crystal	case	theory	remark	adsorption energy for molecular (undissociated) adsorption, negative if favorable [eV]
a-HfO2 with a surface OH coverage of 6.7 per nm²	HfI4 adsorbed, 1.19 nm² cell	ωB97M-V//r2SCAN+rVV10	not checked against measurements; one patch of a glass that a learned potential made	-3.24
clean W(110)	pentakis(dimethylamido)tantalum adsorbed on a full inhibitor layer of aniline (bound by aniline → C6H6N* + ½ H2; 2.0 per nm²), 1.48 nm² cell	rev-vdW-DF2//r2SCAN+rVV10	not checked against measurements	-0.95
methyl-terminated amorphous SiO2 with residual OH (2.8 Si-CH3 and 1.4 OH per nm²), a model of SiOCH	TiI4 adsorbed, 1.45 nm² cell	optB88-vdW//r2SCAN+rVV10	not checked against measurements; one patch of a glass that a learned potential made; the slab may have a lower form	-0.79
clean Ru(0001)	tricarbonyl(trimethylenemethane)ruthenium adsorbed on a full inhibitor layer of butanal (bound by butanal → C4H7O* + ½ H2; 3.8 per nm²), less one molecule per cell,, 1.57 nm² cell	rev-vdW-DF2//r2SCAN+rVV10	not checked against measurements	-0.35
amorphous Si3N4 with 4.3 NH2 and 4.3 NH per 100 Å² of surface	bis(cyclopentadienyl)ruthenium adsorbed on a full inhibitor layer of acetylacetone (enol) (bound by Hacac + NH2* → C5H7O2* + NH3; 3.4 per nm²), less one molecule per cell,, 1.16 nm² cell	optB88-vdW//r2SCAN+rVV10	not checked against measurements; one patch of a glass that a learned potential made; the slab has a lower form	-0.90
a-Al2O3 with a surface OH coverage of 7.2 per nm²	isopropoxodimethylaluminium adsorbed, 1.11 nm² cell	optB88-vdW//r2SCAN+rVV10	not checked against measurements; includes a surface proton's move; one patch of a glass that a learned potential made; the slab has a lower form	-2.59
hydroxylated m-ZrO2(-111) with 4.5 × 10¹⁴ bridging OH/cm²	MoCl5 adsorbed, 1.33 nm² cell	r2SCAN+rVV10	not checked against measurements; includes a rearrangement of the surface	-3.32
bare Cu(111)	trichloro(cyclopentadienyl)hafnium adsorbed on a full inhibitor layer of acetylacetone (enol) (bound by Hacac → C5H7O2* + ½ H2; 2.7 per nm²), less one molecule per cell,, 1.48 nm² cell	optB88-vdW//r2SCAN+rVV10	not checked against measurements; the inhibitors move aside, over an unknown barrier	-0.87